SrAg2PbS4 (I-42m) by GGA-PBEsol -> V/N 22.7 A^3/atom
monoclinic SSn<sub>2</sub>Te<sub>2</sub> (C2/m) by rVV10 -> V/N 29.9 A^3/atom
cubic N<sub>4</sub>Zr<sub>3</sub> (Fd-3m) by GGA-PBEsol -> highest Γ-point phonon frequency of the simulation cell 775.7 1/cm
tetragonal AgCdCuGeTe<sub>4</sub> (I-4) by PET-OMAD-S (machine-learned potential) -> B<sub>0</sub> 48 GPa
orthorhombic NNbSiW (Pmm2) by optB88-vdW -> formation energy per atom -0.32 eV/atom
Zr4RhCu (Cmmm), on the lattice of Ti4RhCu by r²SCAN -> lowest zone-center optical phonon frequency (negative if imaginary) 86.04 1/cm
tetragonal CuLaOTe (P4/nmm) by r²SCAN+D3(BJ)-ATM (remark: without LO-TO splitting) -> maximum zone-center phonon frequency (no LO-TO splitting) 413 1/cm
trigonal Ge<sub>2</sub>O<sub>6</sub>Ti (P-31m) by GGA-PBEsol -> theoretical direct band gap 2.530 eV
rhombohedral BGa<sub>2</sub>InP<sub>4</sub> (R3m), -0.5% isotropic strain within the (0001) plane by r²SCAN -> V/N 19.2 A^3/atom
CuAl4GaO8 (R3m) by DFT-LDA -> V/N 9.2 A^3/atom
hexagonal P<sub>3</sub>Ta<sub>2</sub> (P-6m2) by r²SCAN -> phonon-limited in-plane resistivity ρ<sub>ab</sub> at 300 K 88.47 micro-ohm cm, e-ph resistivity at 300 K (I ∥ c) 171.0 micro-ohm cm, electron-phonon mass enhancement parameter λ 0.941, electron MFP at 300 K 1.979 nm
NiSnF6 (R-3), -3% uniaxial strain along [0001] by r²SCAN+SOC -> magnetization M 0.25 μ_B/atom
monoclinic Mg<sub>2</sub>Se<sub>3</sub>Sn<sub>2</sub>Te (Cm), -2% isotropic strain within the (100) plane by r²SCAN -> ΔE vs. the undeformed cell 4.667 meV atom⁻¹, mean biaxial stress (tension positive) -1.451 GPa
In4Al2AsP5 (P3m1) by PET-MAD-S 1.6 (machine-learned potential) -> lowest zone-center optical phonon frequency (negative if imaginary) 35.41 1/cm
tetragonal AlInScZr (I4/mmm) by r²SCAN -> mass density 5.600 g/cc, average nearest-neighbor distance ⟨d<sub>NN</sub>⟩ 2.996 Å, a-axis length 4.375 Å, cell parameter along the c axis 17.23 Å, mean interatomic distance between zirconium and its 12 nearest neighbouring atoms 3.079 Å, mean interatomic distance between scandium and its 12 nearest neighbouring atoms 3.080 Å
monoclinic AlGaInSb<sub>3</sub> (Cm) by HSE -> theoretical direct band gap 0.951 eV
trigonal S<sub>2</sub>Se<sub>4</sub>Zr<sub>3</sub> (P-3m1) by r²SCAN+D3(BJ) -> mass density 4.909 g/cc, average nearest-neighbor distance ⟨d<sub>NN</sub>⟩ 2.647 Å, a-axis length 3.747 Å, cell parameter along the c axis 18.19 Å, mean distance d<sub>avg</sub> of the 6 nearest atoms from the Zr site 2.647 Å
orthorhombic CSi<sub>7</sub> (Pmm2), +2.4% axial strain in the [010] direction by r²SCAN (remark: without LO-TO splitting) -> maximum zone-center phonon frequency (no LO-TO splitting) 681 1/cm
trigonal O<sub>2</sub>Sc<sub>2</sub>Se (P-3m1), -1% axial strain in the [0001] direction by LC-ωPBE -> theoretical direct band gap 7.677 eV, ΔE vs. the undeformed cell 1.005 meV atom⁻¹, σ (uniaxial, tension positive) -2.126 GPa
monoclinic Al<sub>3</sub>NO<sub>6</sub>PSc<sub>3</sub> (Cm) by r²SCAN+D3(BJ)-ATM -> formation energy per atom -2.75 eV/atom
tetragonal Al<sub>3</sub>MoZr<sub>4</sub> (I4/mmm) by GGA-PBEsol (remark: doubtful: it relaxed to a cell whose proportions differ from the given one's by over 8%) -> formation energy per atom -0.35 eV/atom
trigonal As<sub>2</sub>BaCaLi<sub>2</sub> (P-3m1) by GGA-PBEsol -> formation energy per atom -1.02 eV/atom
orthorhombic Al<sub>3</sub>Ni<sub>5</sub> (Cmmm), ε<sub>biax</sub> = +2% in the (100) plane, all other strains zero by HSE -> theoretical bandgap energy 0.00 eV
monoclinic MoTa<sub>2</sub>W<sub>2</sub> (C2/m) by r²SCAN+SOC -> formation energy per atom -0.09 eV/atom
tetragonal Ag<sub>2</sub>Rh<sub>5</sub> (I4/mmm), +1% axial strain in the [001] direction by GGA-PBEsol (remark: without LO-TO splitting) -> maximum zone-center phonon frequency (no LO-TO splitting) 236 1/cm
tetragonal Ag<sub>5</sub>In (P4/mmm) by HSE -> lowest zone-center optical phonon frequency (negative if imaginary) 61.53 1/cm
Ba2CuNiO4 (C2/m), -3% biaxial strain in the (001) plane by HSE -> maximum spin magnetic moment on a single atom 0.648 Bohr magnetons, ΔE vs. the undeformed cell 18.84 meV atom⁻¹, mean biaxial stress (tension positive) -6.656 GPa
orthorhombic MgPd<sub>2</sub>Ti (Immm) by r²SCAN -> theoretical bandgap energy 0.00 eV
cubic Fe<sub>2</sub>GeTa (Fm-3m) by SevenNet-0 (machine-learned potential) -> lowest zone-center optical phonon frequency (negative if imaginary) 129.7 1/cm
triclinic Ge<sub>4</sub>O<sub>3</sub>S<sub>5</sub> (P1) by r²SCAN (remark: doubtful) -> average electron effective mass 0.52 mₑ
rhombohedral HIN<sub>2</sub>Sr<sub>4</sub> (R-3m) by DFT-LDA (remark: doubtful: it includes the strain energy of another functional's geometry) -> formation energy per atom -1.14 eV/atom
ScInSe2 (P63/mmc) by HSE -> average electron effective mass 0.37 mₑ